DFT results

Calculations on Cd₃Ag intermetallic (Cmmm) with PET-OMat-S (machine-learned potential) yield a cell volume per atom of 20.9 Å³/atom. Calculations on Na₂CdZn₃AlGaSe₈ (P1) with DFT-PBEsol yield a calculated density of 4.466 g/cm3, a mean nearest-neighbor separation of 2.467 Å, a cell parameter a of 6.739 Å, a b-axis length of 7.026 Å, a c lattice constant of 8.505 Å and an average first-shell bond length around the Se site of 2.526 Å. Calculations on Nb2Zn (P4/nmm) with DFT-HSE06 yield a computed bandgap energy of 0.00 eV. Calculations on ordered Sr₀.₅Ca₀.₅Cu (Amm2) with DFT-r2SCAN yield a cell volume per atom of 26.0 Å³/atom. Calculations on MgPd5 (Cmmm) with DFT-r2SCAN yield a cell parameter a of 3.860 Å, a b-axis length of 11.87 Å, a c lattice constant of 3.943 Å, a calculated density of 10.23 g/cm3, a mean nearest-neighbor separation of 2.758 Å and a shortest center-to-vertex distance in the Pd coordination polyhedron of 2.756 Å. Calculations on the lead zinc selenide Pb₃ZnSe₄ (Amm2) with DFT-r2SCAN yield a direction-averaged hole mass mh (harmonic mean) of 0.309 m₀. Calculations on Lu₄Au₃Li intermetallic (P4/mmm) (at the lattice parameters of Y₄Au₃Li) with PET-OMat-S (machine-learned potential) yield a lowest ω_opt(Γ) (< 0 if imaginary) of 24.23 1/cm. With DFT-r2SCAN, we obtain for SrSiSn₃ (Fmm2) (at the lattice parameters of SrAlSn₃) a ħω_p (directional average) of 5.682 eV and an orientation-averaged ρλ product of 14.69 10⁻¹⁶ Ω m².